Relaxed structures from a DFT study of these cases, among others:
- the reaction 1/2 H2(g) → H(surface) on 4H-SiC(000-1), with one H on each top C atom, after adsorbing 2.0 H per nm²
- the reaction H(g) → H(surface) on 4H-SiC(000-1), with one H on each top C atom, after adsorbing 2.0 H per nm²
- the removal of one surface atom as SiH(g) on 4H-SiC(000-1), with one H on each top C atom, after adsorbing 2.0 H per nm²
- the removal of one surface atom as SiH4(g) on 4H-SiC(000-1), with one H on each top C atom, after adsorbing 2.0 H per nm²
- the removal of one surface atom as CH4(g) on 4H-SiC(000-1), with one H on each top C atom, after adsorbing 2.0 H per nm²
- the removal of one surface atom as Si(g) on 4H-SiC(000-1), with one H on each top C atom
- the reaction 1/2 H2(g) → H(surface) on 4H-SiC(000-1), with one H on each top C atom, after adsorbing 4.1 H per nm²
- the reaction H(g) → H(surface) on 4H-SiC(000-1), with one H on each top C atom, after adsorbing 4.1 H per nm²

They can include metastable forms and reference structures, such as a clean host or a free molecule. Learned potentials proposed many of the starting structures, and made any amorphous part.

The surface at one coverage (C48H36Si48), relaxed in r2SCAN+rVV10 with the first 36 atoms held:
132
Lattice="10.6518 0 0 -5.3259 9.2248 0 0 0 30" pbc="T T F"
H 0 0 2
H 5.326 0 2
H 2.663 1.537 2
H 7.989 1.537 2
H 0 3.075 2
H 5.326 3.075 2
H -2.663 4.612 2
H 2.663 4.612 2
H 0 6.15 2
H 5.326 6.15 2
H -2.663 7.687 2
H 2.663 7.687 2
Si 0 0 3.491
Si 5.326 0 3.491
Si 2.663 1.537 3.491
Si 7.989 1.537 3.491
Si 0 3.075 3.491
Si 5.326 3.075 3.491
Si -2.663 4.612 3.491
Si 2.663 4.612 3.491
Si 0 6.15 3.491
Si 5.326 6.15 3.491
Si -2.663 7.687 3.491
Si 2.663 7.687 3.491
C 3.551 0 4.114
C 8.877 0 4.114
C 0.888 1.537 4.114
C 6.214 1.537 4.114
C -1.775 3.075 4.114
C 3.551 3.075 4.114
C 0.888 4.612 4.114
C 6.213 4.612 4.114
C -1.775 6.15 4.114
C 3.551 6.15 4.114
C -4.438 7.687 4.114
C 0.888 7.687 4.114
Si 3.553 0.002 6.003
Si 8.878 -0.001 6.003
Si 0.887 1.539 6.012
Si 6.215 1.538 6.007
Si -1.774 3.074 6.002
Si 3.55 3.074 6.001
Si 0.885 4.611 6.01
Si 6.214 4.612 6.004
Si 3.55 6.149 6.002
Si -1.774 6.152 6
Si -4.438 7.688 6.006
Si 0.886 7.685 6.01
C 0 0 6.645
C 5.327 0.001 6.645
C 2.665 1.537 6.64
C 7.992 1.535 6.639
C 5.321 3.077 6.637
C -2.655 4.614 6.626
C 2.665 4.61 6.636
C -0.007 6.145 6.65
C 5.322 6.148 6.638
C -2.659 7.691 6.633
C 2.665 7.688 6.638
C -0.007 3.078 6.656
Si 5.331 0.007 8.53
Si 2.666 1.538 8.524
Si 7.997 1.528 8.523
Si -0.013 3.076 8.549
Si 5.314 3.08 8.519
Si -2.651 4.615 8.501
Si 2.662 4.609 8.516
Si -0.012 6.147 8.54
Si 5.315 6.145 8.521
Si -2.653 7.699 8.514
Si 2.666 7.685 8.52
Si -5.323 9.218 8.53
C 1.772 3.073 9.14
C 7.102 3.082 9.063
C 1.772 6.145 9.125
C -3.547 6.15 9.066
C 7.11 0.001 9.16
C 4.444 1.545 9.164
C 9.762 1.528 9.175
C -0.914 4.613 9.222
C 4.436 4.612 9.175
C -0.886 7.694 9.16
C 4.442 7.679 9.159
C -3.544 9.222 9.153
H 7.109 3.138 10.154
H -3.527 6.128 10.158
Si 1.794 0.005 11.041
Si 1.774 3.063 11.022
Si 1.777 6.141 11
Si -0.845 7.713 11.049
Si 4.428 7.685 11.049
Si 1.795 9.186 11.05
Si -0.851 1.503 11.068
Si 4.442 1.54 11.058
Si -0.85 4.619 11.148
Si 4.376 4.611 11.071
C 5.366 0.025 11.634
C 2.661 1.545 11.619
H 7.534 2.22 11.61
C 0.025 3.045 11.645
C 2.604 4.606 11.616
C 0.039 6.181 11.629
C 2.654 7.65 11.605
C -5.289 9.19 11.638
C 8.108 1.331 11.837
C 5.125 3.093 11.833
C 5.107 6.141 11.824
H 6.184 6.134 11.814
C -2.525 7.878 11.815
H 6.202 3.179 11.857
H -3.034 6.929 11.865
H 7.419 5.077 12.041
C -2.317 4.583 12.342
H 8.057 3.545 12.485
H 5.348 0.007 12.734
H 2.647 1.547 12.719
H 0.076 3.022 12.743
H 2.594 4.618 12.716
H 0.113 6.232 12.725
H 2.642 7.616 12.702
H -5.271 9.18 12.738
H 4.798 3.086 12.881
H 4.807 6.153 12.88
H -2.366 8.193 12.853
Si 8.133 1.212 13.698
Si -1.908 5.106 14.095
H 3.156 9.082 14.192
H 6.808 1.575 14.267
H 9.135 2.135 14.296
H -1.822 6.572 14.287
H -0.603 4.538 14.521
H 7.696 4.593 15.017
